[DFT (r2SCAN)] excess fluorine atom in a-Ti35Si22N43, in one cell, at the highest saddle of the easiest endless path, with nearby atoms Si 1.76, Ti 1.98, N 2.30 Å away, without zero-point energy (remark: not checked against measurements; the glass itself settled at a site, which makes this unsure; for H in metallic glasses such barriers are mostly above the measured ones; a learned potential made the glass): activation energy of diffusion = 2.23 eV
[PBEsol on rescaled r²SCAN geometries] excess nitrogen atom in a-MoN, one supercell, highest-energy transition state of the easiest percolating path, with Mo atoms at 1.86, 2.03 and 2.26 Å, ZPE not included (remark: not checked against measurements; the glass itself settled at a saddle, which makes this unsure; a most stable site has a host atom moved to another place, and a lower one may have been missed; one hop may have a higher saddle; the chain of hops may not join up in DFT; exchange with the host's own atoms wasn't searched, and may be easier; for H in metallic glasses such barriers are mostly above the measured ones; a learned potential made the glass): activation energy of diffusion = 2.64 eV